r²SCAN predicts that charge-compensated Tm-doped tetragonal ZrO2 (P42/nmc) with Tm on 12.5% of cation sites and vacancies on 3.12% of O sites (unstressed, disorder represented by a single Zr28Tm4O62 quasirandom cell) (remark: not checked against measurements) has a smallest of the three pseudocubic lattice parameters of 5.126 Å, a second-longest pseudocubic lattice parameter of 5.131 Å and a largest pseudocubic lattice parameter of 5.177 Å.
rev-vdW-DF2//r2SCAN+rVV10 predicts that the removal of one surface atom as RuF2(g) on ruthenium (0001) surface, bare before adsorption, with 23.8 × 10¹⁴ F atoms/cm² adsorbed (in-plane supercell area: 0.76 nm2) (remark: not checked against measurements; a rebuilt layer, which a real surface needn't reach; an upper bound) has a ΔE_rem (minimum over sites found, any ligands supplied by the surface) of 3.84 eV.
r2SCAN+rVV10 predicts that a free-standing (110)-cut membrane of rutile-structured GeO2 (P42/mnm) comprising 2 cationic layers (before adsorption) (remark: not checked against measurements) has an average metal–oxygen bond distance for surface O bonded to 2 cations of 1.78 Å, an avg. Bader charge of surface O (CN = 2) of -1.21 e, an average metal–oxygen bond distance for surface O bonded to 3 cations of 1.92 Å and an avg. Bader charge of surface O (CN = 3) of -1.27 e.
transition-state theory on ωB97M-V//r2SCAN+rVV10 gives the reaction MoF5* + H2 → MoHF4* + HF on AlN(0001) with its topmost Al atoms 75% NH2-capped and 25% NH3-capped, following MoF6 chemisorption via N-H* + MoF6 → N-MoF5* + HF (surface cell area 1.00 nm², p = 10 Pa) (remark: not checked against measurements; a lower path may exist; the polar slab has an unscreened field; the precursor's own reaction is doubtful; the reference surface relaxed to a lower form) an Arrhenius parameter E_a for the rate constant from the adsorbed state at 250 °C of 1.53 eV, a log10 of the forward rate constant from the adsorbed state (s⁻¹) at 250 °C of -5.1 and a log10 of the reactive uptake coefficient at 250 °C of -18.0.